DFT results

Within r2SCAN+rVV10//rev-vdW-DF2, Ta(CH₃)₂Cl₂* + CH₃* formation from Ta(CH₃)₃Cl₂* on the (10-11) plane of ε-TaN with a terminating N layer (remark: the same calculation in rev-vdW-DF2 missed its lab check; it probably has a faster way to split; further bonds break past the saddle) is found to have a transition-state energy relative to the adsorbed reactant of 0.03 eV and a TS energy vs. gas-phase reactant of -3.77 eV.
CO* → C* + O* on O-precovered Ir(211) (3.7 O/nm²) (supercell area of 1.09 nm²) was studied in rev-vdW-DF2 (remark: this method missed its lab check on clean surfaces' barriers), where its transition-state energy relative to the adsorbed reactant equals 2.64 eV, its ETS − E(separately adsorbed products) equals 0.72 eV, its TS energy vs. gas-phase reactant equals 0.59 eV and its coverage-induced shift of the transition-state energy from its clean-surface value, both relative to the gas phase equals 0.97 eV.
the reaction Cu(P(CH3)3)(acac)* → Cu(P(CH3)3)* + acac* on Cu(111) (acac: acetylacetonate) was studied in RPBE//rev-vdW-DF2 (remark: the reactant is unbound in this method, so this means little), where its transition-state energy relative to the adsorbed reactant equals 0.37 eV.
ZnCl₂* → ZnCl* + Cl* on Rh(111) was studied in RPBE//rev-vdW-DF2, where its transition-state energy relative to the adsorbed reactant equals 0.25 eV and its TS energy vs. gas-phase reactant equals -0.48 eV.
H loss from SiHCl₂* to give SiCl₂* and H* on Si-terminated C49-TiSi₂(021) (a axis shortest, b axis longest) was studied in optB88-vdW//rev-vdW-DF2 (remark: the same calculation in rev-vdW-DF2 missed its lab check), where its transition-state energy relative to the adsorbed reactant equals 0.48 eV.
Within rev-vdW-DF2, the Ir(PF₃)₄* → Ir(PF₃)₃* + PF₃* step on the Si-terminated IrSi(011) surface, indexed with b < a < c (remark: this method missed its lab check) is found to have a transition-state energy relative to the adsorbed reactant of 0.19 eV.
Within RPBE//rev-vdW-DF2, SiCl₂(CH₃)₂* → SiCl(CH₃)₂* + Cl* on Ru(0001) (remark: the reactant is unbound in this method, so this means little) is found to have a transition-state energy relative to the adsorbed reactant of 0.72 eV.
RhI* ⟶ Rh* + I* at the Si-terminated RhSi(011) surface (MnP structure, lattice constants b < a < c) was studied in r2SCAN+rVV10//rev-vdW-DF2 (remark: the same calculation in rev-vdW-DF2 missed its lab check; the top lies below the separated reactants or products), where its transition-state energy relative to the adsorbed reactant equals 0.56 eV.